In<sub>2</sub>WO<sub>6</sub> (C2/m) by PBEsol -> effective mass of electrons 0.28 m₀
wurtzstannite copper zinc tin sulphide by HSE06 -> effective mass of electrons 0.19 m₀
BaAu<sub>2</sub>O<sub>2</sub> (I4<sub>1</sub>/amd) by rSCAN -> effective mass of electrons 0.34 m₀
CsMg<sub>3</sub>CdP<sub>3</sub> (Pmm2) by PBEsol -> effective mass of electrons 0.34 m₀
K2HgSiTe4 (P4/nbm), P-42m order with 100% unlike pairs by PBEsol (remark: doubtful) -> effective mass of electrons 0.18 m₀
CHI<sub>3</sub> (P6<sub>3</sub>), under an applied pressure of 3 GPa by rVV10 -> effective mass of electrons 0.57 m₀
Au2ZnSiSeTe3 (P1) by PBEsol (remark: doubtful) -> effective mass of electrons 0.27 m₀
WMo<sub>3</sub>Se<sub>8</sub> (P-6m2), biaxial ε<sub>∥</sub> = -1%, (0001) plane by r²SCAN+D3(BJ) -> effective mass of electrons 0.55 m₀
cubic pyrochlore calcium pyrotantalate, +0.8% uniaxial strain parallel to [111] by PBEsol -> effective mass of electrons 0.69 m₀
Ge<sub>3</sub>Si<sub>3</sub>N<sub>8</sub> (C2) by TASK -> effective mass of electrons 0.42 m₀
Bi4SSeTe4 (No. 8) by rVV10 -> effective mass of electrons 0.12 m₀
C<sub>5</sub>H<sub>5</sub>BrClN (Pca2<sub>1</sub>), under an applied pressure of 1 GPa by HLE16 (remark: doubtful) -> effective mass of electrons 5.91 m₀
Mg2SiTe4 (I-42m) by revTPSS -> effective mass of electrons 0.61 m₀
Sc2CF2 (R-3m), +1.5% shear strain between [11-20] and [0001] by GLLB-SC (remark: doubtful: the result may have an error that comes from the set-up or the analysis) -> effective mass of electrons 0.75 m₀
Cs<sub>4</sub>Mg<sub>2</sub>Cd<sub>2</sub>Sb<sub>3</sub>As (Fmm2) by MS-B86bl -> effective mass of electrons 0.18 m₀
Mg3Cd2ZnTe6 (P-4m2) by BEEF-vdW -> effective mass of electrons 0.13 m₀